{"formula": "interstitial H2O (molecular or as 2 OH) in amorphous InGaZnO4 quenched at 3 K/ps", "case": "charge 0, as two hydroxyls, with O bonded to Ga at 1.92 Å, Zn at 1.96 Å, and O bonded to Ga at 1.92 Å, Zn at 2.06 Å, In at 2.28 Å", "xc": "r2SCAN", "remark": "a learned potential made the glass", "ω_max of the defect (harmonic, host fixed) [cm⁻¹]": 3499, "average Bader effective charge of the O in question [e]": -1.30}